Calculated properties

Task: estimate the DD-r2SCAN result for a Sn dopant on a Zr site (Sn<sub>Zr</sub>) in monoclinic O<sub>2</sub>Zr in P2<sub>1</sub>/c (lowest-energy structure taken separately for each charge) (remark: the supercell may bias an open shell's anisotropy; not checked against measurements).
Answer: sensitivity of the defect formation energy to biaxial tensile strain in the (001) plane, charge state +1, electron chemical potential at the VBM 34 meV/% and dE^f/dε under [100] uniaxial tension, charge state +1, E<sub>F</sub> = E<sub>V</sub> 14 meV/%

Task: estimate the r²SCAN result for the N–vacancy complex (N<sub>O</sub>–V<sub>O</sub>) in monoclinic ordered Hf<sub>0.5</sub>Zr<sub>0.5</sub>O<sub>2</sub> in Pc (ordered alloy, lowest-energy configuration for each charge state) (remark: the supercell may bias an open shell's anisotropy; not checked against measurements).
Answer: strain derivative of the formation energy in charge state 0 under tensile biaxial strain in the (001) plane 38 meV/% and formation energy change per unit tensile strain under [100] uniaxial stress, defect charge 0 18 meV/%

Q: What does HSE06 give for the O–O complex (O<sub>i</sub>–O<sub>i</sub>) in bixbyite In<sub>2</sub>O<sub>3</sub> in Ia-3 (lowest-energy structure taken separately for each charge) (remark: the supercell may bias an open shell's anisotropy; not checked against measurements)?
A: The lowest (most negative or least positive) strain derivative of the formation energy among defect orientations, (001) biaxial tension, charge state +1, Fermi level at the valence band maximum is -219 meV/%, the largest (most positive) strain derivative of the formation energy among defect orientations, (001) biaxial tension, charge state +1, Fermi level at the valence band maximum is -189 meV/%, the minimum ∂E<sub>form</sub>/∂ε over orientations, uniaxial tension along [110] with lateral relaxation, charge state +1, Fermi level at E<sub>v</sub> is -133 meV/% and the maximum strain derivative of the defect formation energy over orientations, uniaxial tension along [110], charge state +1, Fermi level at the VBM is -15 meV/%.

Task: estimate the DD-r2SCAN result for the vacancy–vacancy complex (V<sub>N</sub>–V<sub>Si</sub>) in β-N<sub>4</sub>Si<sub>3</sub> (lowest-energy structure taken separately for each charge) (remark: the supercell may bias an open shell's anisotropy; not checked against measurements).
Answer: strain derivative of the formation energy in charge state 0 under tensile biaxial strain in the (001) plane -184 meV/%, lowest slope of formation energy vs. tensile strain among defect orientations, uniaxial stress along [100], charge 0 -127 meV/% and strain derivative of the defect formation energy for uniaxial stress along [100] (tensile strain positive), charge state 0, maximum over defect orientations 7 meV/%